* gas-phase abstraction Ru(cymene)(chd) + H → Ru(cyclo[C(C(CH3)2)CHCHC(CH3)CHCH])(chd) + H2, chd: 1,3-cyclohexadiene, cymene: p-cymene: transition-state theory with Eckart tunneling on PBE0-D3(BJ)//ωB97X-D3(BJ) (remark: not checked against measurements) log₁₀[k∞(100 °C)/(cm³ molec⁻¹ s⁻¹)] -11.6, log₁₀[k∞(200 °C)/(cm³ molec⁻¹ s⁻¹)] -11.4, log₁₀[k∞(300 °C)/(cm³ molec⁻¹ s⁻¹)] -11.2, log₁₀[k∞(400 °C)/(cm³ molec⁻¹ s⁻¹)] -11.1
* precursor complex in the gas-phase ligand metathesis of WCl6 with AlH3 giving WHCl5 and AlH2Cl, singlet: r2SCAN-D4//ωB97X-D3(BJ) (remark: not checked against measurements) H(298 K) − ΣH(free reactants, 298 K) -37.0 kJ mol⁻¹
* solid Co(tmeda)(hfac)2, molecular crystal, space group P21/c, 4 formula units per primitive cell: PBE0-D4//rev-vdW-DF2 (remark: the same calculation in rev-vdW-DF2 missed its lab check on differences between like compounds) E_sub (no ZPE or thermal corrections) 104.4 kJ mol⁻¹, sublimation enthalpy at 298 K, estimated as the static lattice energy magnitude minus 2RT 99.4 kJ mol⁻¹, D4 contribution to ΔE_sub (static) 114.9 kJ mol⁻¹
* monoclinic HfO2, Sc on the Hf site, charge 0, spin 1/2, about C1 symmetry, nucleus: O with 3 Hf at 2.04 to 2.19 Å, 2.7 Å from the atom with the most spin: DD-PBE0 on HSE06 geometries (remark: a lower, rearranged state exists) isotropic part of the ¹⁷O hyperfine tensor -10.3 MHz, uniaxial hyperfine constant b of the oxygen-17 nucleus (A∥ = a + 2b) -10.2 MHz, net unpaired spin inside the atomic Voronoi polyhedron 0.058 electrons
* reaction Ru(tmm)(CO)3* + O* → Ru(tmm)(CO)2* + CO2* on Ru(10-11), tmm: trimethylenemethane: r2SCAN+rVV10//rev-vdW-DF2 (remark: the same calculation in rev-vdW-DF2 missed its lab check; only an estimate, as no saddle converged) E_act vs. separately adsorbed reactants 2.00 eV
* substitutional defect Bi_Sn in an unsupported 1T-SnS2 sheet one monolayer thick: rev-vdW-DF2 (remark: such values missed their lab check) acceptor ionization energy (1−/0) 0.82 eV, (1−/0) thermodynamic transition level below the conduction band edge 0.66 eV, vacuum-referenced (0/-1) charge transition level -6.12 eV
* 2×1-reconstructed Si(100) slab with both atoms of every dimer singly H-terminated, O atom (in C5H6F3O2; bonded to H and C; donating an H bond to O) of reacted trifluoroacetylacetone (enol) (turned into C5H6F3O2 (with H from the slab, on Si)), coverage 0.85 per nm²: r2SCAN+rVV10 (remark: other products may be lower) length of the O–H bond 0.97 Å, length of the O–C bond 1.35 Å, H···A contact length of the donated hydrogen bond (A = O) 1.84 Å, vertical position with respect to the top non-H surface atom prior to adsorption 3.3 Å
* the aqueous cleavage of the Hf-O bond of Hf(OH)3-OSi(OH)3 (a cluster model of a silicate of Hf) by HF2⁻, 3 further explicit waters, etchant at 1 mol/L, a path on which the metal first binds the new group: PBE0-D3(BJ)/SMD//B3LYP-D4 (remark: this method missed its lab check; the change with temperature is unreliable; rough, as its top isn't a saddle; the metal has fewer neighbors than in many solids, so may react far more easily than its film; the metal may hold too few waters; ωB97M-V's barriers on metals are below measured ones; forms with a further bridge, which can be much lower, were left out) log10(k_Eyring/s⁻¹) per bond at 80 °C with 1 mol/L etchant 4.9
* a-In–Ga–Zn–O with cation ratio In:Ga:Zn = 2:2:1, Zn atom (bonded to 4 O; 3.29 Å from the defect) at interstitial H (charge -1; as H on metal; nearest metals Ga at 1.6 Å, In at 2.5 Å, Zn at 3.3 Å, Zn at 3.3 Å and In at 3.3 Å): HSE06 on r2SCAN geometries (remark: such values missed their lab check; a learned potential made the glass; usually not the lowest form at this charge) nuclear quadrupole coupling constant C_Q of ⁶⁷Zn 28.7 MHz
* monoclinic CrP2 (space group C2/m, No. 12), r2SCAN structure, axes b < c < a: r2SCAN + Boltzmann transport with a constant mean free path (remark: not checked against measurements) transverse Lorentz-force magnetoresistance Δρ/ρ (mean over three axes, B × MFP = 100 T nm) 0.33 %, transverse Lorentz-force magnetoresistance Δρ/ρ (mean over three axes, B × MFP = 1000 T nm) 22 %, three-axis-averaged longitudinal orbital magnetoresistance at Bλ = 100 T·nm 0.12 %, three-axis-averaged longitudinal orbital magnetoresistance at Bλ = 1000 T·nm 5.4 %
* amorphous SiO2 with 4.1 Si-CH3 groups/nm², N atom (in a molecule with no bond to the surface; bonded to 2 C and Zr; one of 4 alike) of intact adsorbed Zr(NEtMe)4, coverage 0.69 per nm²: PBEsol ΔSCF on r2SCAN+rVV10 geometries (remark: not checked against measurements; one small patch, and a learned potential made the glass) ΔBE(N 1s) vs. N bonded to 2 C and Zr in Zr(NEtMe)4(g) -0.92 eV
* Cu/Cu(100), single adatom at a close-packed step with alternating Cu and W edge atoms: transition-state theory on PBEsol (remark: the same calculation in r2SCAN+rVV10 missed its lab check on barriers; the added element's arrangement is assumed) edge-diffusion jump rate per path along the base of the step at 25 °C 1.6e+08 s⁻¹, edge-diffusion jump rate per path along the base of the step at 100 °C 1.2e+09 s⁻¹, edge-diffusion jump rate per path along the base of the step at 250 °C 1.2e+10 s⁻¹, edge-diffusion jump rate per path along the base of the step at 400 °C 4.2e+10 s⁻¹
* V_O near the a-Al2O3/bixbyite-In2O3(001) interface, 4.8 Å into the bixbyite In2O3 from interface 2, total charge 0, reaction: the O vacancy + H2 → 2 H on its cations: HISS + transition-state theory with a kT/h prefactor (remark: one path at one site in one model; not checked against measurements) log10 of the zero-point-energy-corrected forward reaction frequency in Hz (s⁻¹) at 125 °C 5.8, log10 of the zero-point-energy-corrected forward reaction frequency in Hz (s⁻¹) at 400 °C 8.9, zero-point-corrected log10 of the reverse reaction rate in s⁻¹ at 125 °C -8.2, zero-point-corrected log10 of the reverse reaction rate in s⁻¹ at 400 °C 0.6
* gas-phase reaction F3NO⁻ → NF3 + O⁻: ωB97M-V//ωB97X-D3(BJ) (remark: not checked against measurements) E_diss at 0 K 4.19 eV
* TiO2:Ge (rutile, 1 Ge_Ti in 8 f.u.), (110) film clamped to the lattice of MoO2, space group Cm, the ideal rutile cell's axes a ≤ b: PBEsol on r2SCAN+rVV10 geometries (remark: not checked against measurements; for one orientation of the dopants) mean Z*aa(Ti) 5.31 e, average Born effective charge of Ti along the b axis 5.31 e, average Born effective charge of Ti along the c axis 7.15 e, mean Z*aa(Ge) 4.43 e, average Born effective charge of Ge along the b axis 4.43 e, average Born effective charge of Ge along the c axis 5.22 e
* low-density amorphous structure of InGaZnO4 at 4.75 grams per cubic centimetre, O atom (bonded to 3 In; 3.04 Å from the defect) at interstitial H (charge -1; as a hydroxyl; nearest metals Zn at 2.6 Å, In at 2.8 Å, In at 2.8 Å, Zn at 2.9 Å and Zn at 3.1 Å): HSE06 on r2SCAN geometries (remark: such values missed their lab check; a learned potential made the glass; it may ionize in a larger cell; metals trap two of the electrons, and in HSE06 such forms are almost never as stable as charge +1) ¹⁷O quadrupolar coupling constant C_Q 6.00 MHz
* pristine C54 TiSi2(001), surface Ti atom (bonded to H and 8 Si, and to C and Al of the adsorbate; 0.1 Å above the adsorbate-free surface's top heavy atom) beside intact adsorbed AlMe3, coverage 0.64 per nm²: r2SCAN ΔSCF on r2SCAN+rVV10 geometries (remark: its lab check passed, but had no case like this; the thin slab distorts; the surface is metastable, as it has a lower form; its calibration, in a metal, may not carry over; a bond of the surface opens) binding energy Eb of the titanium 2p3/2 level with respect to the Fermi energy after calibration to one experimental line 454.06 eV
* organosilicate glass (SiCOH) with CH3/Si = 1/3 (Si30C10O55H30 model), reaction Si-O + HCl → Si-Cl + H-O of one molecule with one Si-O bond, at one 1.63 Å bond picked as typical, with the attacked Si bonded to 3 O and 1 C, and the leaving O to 2 Si at an angle of 144° to the bond: r2SCAN+rVV10 (remark: the glass is a bond-switching model; the highest of 2 saddles) theoretical Γ-point band gap of the cell at the transition state 5.10 eV
* bare Mo(110) slab, O atom (bonded to C; one of 3 alike) of intact adsorbed Mo(CO)6, coverage 0.89 per nm²: PBEsol ΔSCF on r2SCAN+rVV10 geometries (remark: not checked against measurements; partly dissociated, with a bond stretched by over 18%; a charge-transfer final state, so the main line may lie higher) O 1s XPS chemical shift (work function of the adsorbate-free surface added) from O bound to C in gas-phase molybdenum hexacarbonyl -2.42 eV
* substitutional defect Se_Hf in an unsupported 1T-HfSe2 sheet one monolayer thick: r2SCAN+rVV10 (remark: the carrier is lower when delocalised; one charge is never the lowest in HSE06 (negative U); such values missed their lab check) acceptor ionization energy (1−/0) 1.30 eV, (1−/0) thermodynamic transition level below the conduction band edge -0.35 eV, vacuum-referenced (0/-1) charge transition level -4.60 eV, (2−/1−) thermodynamic transition level above the valence band edge 1.12 eV, (2−/1−) thermodynamic transition level below the conduction band edge -0.17 eV, vacuum-referenced (-1/-2) charge transition level -4.78 eV
* the gas-phase reaction La(allyl)3 → La(allyl)2 + allyl: a collision-limit estimate on PBE0-D3(BJ) (remark: not checked against measurements) log10(k∞,max/s⁻¹) at 200 °C -11.3, log10(k∞,max/s⁻¹) at 300 °C -5.9, log10(k∞,max/s⁻¹) at 400 °C -2.1
* Nd impurity replacing Hf at the 180° DW on (010) in the polar o-phase (Pca2_1) of Hf0.5Zr0.5O2, with the tetragonal pattern reversed and the polar layers in register, which is locally Pbca, cations ordered in planes that alternate along c, charge -1, defect at (0, 0, 0) of the non-polar parent's cell, one defect per 53 Å² of wall, wall moving with oxygen crossing the cation plane: r2SCAN+rVV10 (remark: not checked against measurements; uncorrected for its images' field, which can attract the wall) barrier to the wall stepping through the defect in the more favorable direction 0.769 eV, barrier to the wall stepping through the defect in the less favorable direction 0.846 eV, overall DW propagation barrier across the defect site (easier direction) 0.837 eV, overall activation energy for the domain wall to cross the defect, harder direction 0.902 eV
* gas-phase reaction Ti(OtBu)4 + HF → TiF(OtBu)3 + tBuOH: PBE0-D3(BJ) magnitude of the imaginary frequency at the transition state 381 1/cm, r‡(F···H), breaking 1.136 Å, r‡(Ti···O), breaking 1.983 Å, dTS(O-H), forming bond 1.193 Å, dTS(Ti-F), forming bond 2.253 Å
* tetragonal CuAl2 (space group I4/mcm, No. 140), unsupported (101) film with a thickness of 0.75 nm, made, 12 atomic layers, both faces Al-terminated and cut 0.34 Å above the next Cu layer, with 4.3 H atoms/nm² adsorbed in an ordered layer on the top face, 300 K, current along [1-1-1]: r²SCAN (remark: not checked against measurements) ballistic conductance per unit width at E − EF = -0.2 eV 4.85 G₀/nm, ballistic conductance per unit width at E − EF = -0.1 eV 4.44 G₀/nm, ballistic conductance per unit width at E − EF = +0.1 eV 4.95 G₀/nm, ballistic conductance per unit width at E − EF = +0.2 eV 4.33 G₀/nm
* surface reaction Ir(CH2CHCH2)(CO)3* + H* ⟶ Ir(CO)3* + CH3CHCH2* on the Ir(111) slab: RPBE//rev-vdW-DF2 (remark: a bond is so stretched that an adsorbate may be little more than its pieces; a ligand is bound by another atom than usual; the saddle is only one stage's, and another may be higher; a lower path, on which other bonds change too, may exist; the barrier may be far too high, as the path may not begin at the reactant's lowest pose; DFT didn't follow the whole path) E_act vs. separately adsorbed reactants 1.63 eV
* wurtzite GaN, N-on-Ga antisite, net spin 1 μB at charge +1 and 0 μB at charge 0: HSE06 + one-dimensional multiphonon theory (remark: other routes probably dominate; depends on where the coupling is taken; such values missed their lab check badly, and real capture can be far faster) direct MPE electron capture cross section at 300 K (initial charge +1) 9.8e-19 cm², direct MPE electron capture cross section at 150 K (initial charge +1) 8.9e-19 cm², direct MPE electron capture cross section at 450 K (initial charge +1) 1.6e-18 cm², electron capture coefficient Cn at 300 K by direct multiphonon capture, initial charge state +1 2.6e-11 cm³/s, activation energy of the electron capture cross-section near 300 K, charge state +1 0.02 eV
* bixbyite Y2O3, Y-site vacancy, in its lowest form at each charge: DD-r2SCAN (remark: not checked against measurements) Ω_rel for q = -3 with EF at the valence-band maximum 13.8 Å^3, relaxation volume at charge -3, Fermi level at the bottom of the conduction band -0.2 Å^3, ∂E^f/∂ε_biax, (001) plane, tensile ε > 0, q = -3, EF = VBM -135 meV/%, dE_f/dε for uniaxial stress ∥ [110] (ε > 0 in tension, q = -3, EF = E_VBM, min. over orientations) -102 meV/%, max. dE_f/dε over orientations (uniaxial stress ∥ [110], tensile ε > 0, q = -3, EF = E_VBM) -8 meV/%
* amorphous Ta2O5 with 4.7 OH/nm², MoCl5 adsorbed on a full inhibitor layer of butanethiol (bound by BuSH + OH* → C4H9S* + H2O; 3.1 per nm²), 1.27 nm² cell: HSE06-D3(BJ)//r2SCAN+rVV10 (remark: not checked against measurements; one patch of a glass that a learned potential made; other bonds change too; the slab has a lower form) adsorption energy of the intact molecule, negative when bound -1.50 eV
* 8-formula-unit BaTiO3 perovskite supercell with 6 Hf substituted for Ti, one quasi-random cell, stress-free, space group P4mm, pseudocubic axes a ≤ b ≤ c: GGA-PBEsol (remark: the same calculation in PBEsol on the r2SCAN+rVV10 structure missed its lab check; its symmetry isn't settled) optical dielectric constant along the a axis 5.04, high-frequency relative permittivity ε∞ in the b direction 5.04, high-frequency dielectric constant along c 4.88
* a-In–Ga–Zn–O with cation ratio In:Ga:Zn = 2:1:1, O atom (bonded to 1 In and 3 Zn; to 1 In, 1 Ga and 2 Zn without the defect; 2.88 Å from the defect) at an O vacancy holding one H (charge -1; as H on metal; the missing O was bonded to 1 In, 1 Ga and 1 Zn; nearest metals Zn at 1.9 Å, In at 2.2 Å, Ga at 2.4 Å, Ga at 3.0 Å and Ga at 3.4 Å): LAK on r2SCAN geometries (remark: such values missed their lab check; a learned potential made the glass; metals trap two of the electrons, and in HSE06 such forms are almost never as stable as charge +1; includes a lasting rearrangement of the glass) ¹⁷O quadrupolar coupling constant C_Q 3.89 MHz
* tetragonal BaCu2Sb2 (space group P4/nmm, No. 129), r2SCAN structure: GGA-PBEsol ρ₀λ product along a (constant mean free path approximation) 14.9 ×10⁻¹⁶ Ω m², resistivity–mean free path product for transport along c, constant-λ approximation 51.1 ×10⁻¹⁶ Ω m², ρ0λ from the directionally averaged conductivity in the constant-mean-free-path approximation 19.5 ×10⁻¹⁶ Ω m²
* hydroxylated α-Al2O3(0001) with 15.3 bridging OH/nm², reaction O-AlEt2* + H2O → O-AlEt(OH)* + C2H6 (co-reactant's ligand exchange; following O-H* + AlEt3 → O-AlEt2* + C2H6; the grafted Al is bonded to one O and one OH of the surface), 1.37 nm² cell: RPBE//r2SCAN+rVV10 (remark: r2SCAN+rVV10 missed its lab check on barriers) activation energy from the adsorbed state 1.02 eV, saddle-point energy relative to the separated reactants 0.75 eV, activation energy of the reverse reaction starting from the adsorbed products 2.48 eV